Computed values

Compound; Symmetry; System; Theory; Remark; Result
La2MgN2; Fmmm; -; HSE06; -; average DOS within approximately ±0.4 eV of the Fermi level 0.277 states/eV per atom
spinel PbFe2O4; -; -; r2SCAN; not the ground state; minimum optical phonon frequency ω_min at the Γ point (imaginary modes negative) 95.78 1/cm
potassium hexaiodotellurate(IV); Fm-3m; -; PBEsol; -; volume 41.7 Å^3/atom
HfZrNbN3; P-6m2; -; HSE06; doubtful: it includes the strain energy of another functional's geometry; formation enthalpy -1.56 eV per atom
Fe2CoPtNi2; P4mm; -2.4% biaxial strain in the (110) plane; PBEsol; -; "average DOS within approximately ±0.2 eV of the Fermi level 1.043 states/eV per atom; spin polarisation of the electronic states near the Fermi level -57.34 %; largest local magnetic moment (spin contribution) 2.677 μB; E(ε) − E(0) 11.54 meV atom⁻¹; average in-plane stress (σ_xx + σ_yy)/2 (tensile > 0) -6.918 GPa"
CrB4; Immm; +1.6% uniaxial strain along [100]; r2SCAN; without LO-TO splitting; top zone-centre optical mode 952 1/cm
InNiRuZr; F-43m; -; PBEsol; -; minimum optical phonon frequency ω_min at the Γ point (imaginary modes negative) 152.3 1/cm
ordered Cs0.5Rb0.5LiSe; P4mm; -; PBEsol; without LO-TO splitting; top zone-centre optical mode 353 1/cm